compound	case	method	remark	standard Gibbs energy change at 25 °C [kJ/mol]
aqueous conversion of [Ce(SO4)2(H2O)5] (distorted capped square antiprismatic, singlet, ligand bound by 4 sulfuryl O) to [Ce(SO4)2(H2O)6] (capped square antiprismatic, singlet, ligand bound by 3 sulfuryl O)	balanced by liquid water; ligand, in any protonation state: sulfate	LC-ωPBE-D3(BJ)/SMD//B3LYP-D4 with no outer waters	not checked against measurements	9.1
aqueous conversion of [Ge(C6H4O7)(OH)2(H2O)]²⁻ (octahedral, singlet, ligand bound by 1 alcohol O and 2 carboxyl O) to [Ge(C6H5O7)(OH)3]²⁻ (octahedral, singlet, ligand bound by 1 alcohol O and 2 carboxyl O, protonated at carboxyl O)	balanced by liquid water; ligand, in any protonation state: citrate	PBE0-D3(BJ)/SMD//B3LYP-D4 with no outer waters	not checked against measurements	-14.5
aqueous-phase transformation of octahedral [InF(OH)(H₂O)₄]⁺ (S = 0) into trigonal bipyramidal [InF(OH)(H₂O)₃]⁺ (S = 0)	balanced by liquid water	LC-ωPBE-D3(BJ)/SMD//B3LYP-D4 with no outer waters	not checked against measurements	10.3
aqueous conversion of [Fe(NH3)(OH)(H2O)3]⁺ (trigonal bipyramidal, quintet) to [Fe(NH3)(OH)(H2O)4]⁺ (octahedral, quintet)	balanced by liquid water	ωB97M-V/SMD//B3LYP-D4 with no outer waters	not checked against measurements	1.9
aqueous conversion of [Zr(C2H3O2)2(OH)2(H2O)] (distorted pentagonal bipyramidal, singlet, ligand bound by 4 carboxyl O) to [Zr(C2H3O2)2(OH)2(H2O)2] (octahedral, singlet, ligand bound by 2 carboxyl O)	balanced by liquid water; ligand, in any protonation state: acetate	PBE0-D3(BJ)/SMD//B3LYP-D4 with no outer waters	not checked against measurements	1.7
aqueous conversion of [Zn(HO2)3(H2O)2]⁻ (trigonal bipyramidal, singlet, ligand bound by 3 O, protonated at O ×3) to [Zn(HO2)(H2O2)2(OH)2]⁻ (trigonal bipyramidal, singlet, ligand bound by 1 O and 2 OH, protonated at O ×3 and coordinated O ×2)	balanced by liquid water; ligand, in any protonation state: peroxide	PBE0-D3(BJ)/SMD//B3LYP-D4 with no outer waters	not checked against measurements	-10.9
aqueous conversion of [Pb(NH3)3(H2O)2]²⁺ (roughly square pyramidal, singlet) to [Pb(NH3)3(H2O)]²⁺ (seesaw, singlet)	balanced by liquid water	ωB97M-V/SMD//B3LYP-D4 with no outer waters	not checked against measurements	-5.1
aqueous conversion of [Ga(NH3)(OH)(H2O)4]²⁺ (octahedral, singlet) to [Ga(NH3)(OH)(H2O)3]²⁺ (trigonal bipyramidal, singlet)	balanced by liquid water	ωB97M-V/SMD//B3LYP-D4 with no outer waters	not checked against measurements	13.5